Calculated properties

We ran r²SCAN+rVV10 shifted to the HSE06 gap on Pb3(BO3)2 in C2/m and found that its refractive index at long wavelengths is 2.11, its electronic permittivity is 4.43, its refractive index at 589 nm is 2.18, its birefringence at long wavelengths is 0.148, its birefringence at 589 nm is 0.173 and its Abbe number is 21.
We ran r2SCAN on Zr5CAs3 in P63/mcm and found that its nearest neighbours (Zr–C) is 2.33 Å and its nearest neighbours (Zr–As) is 2.78 Å.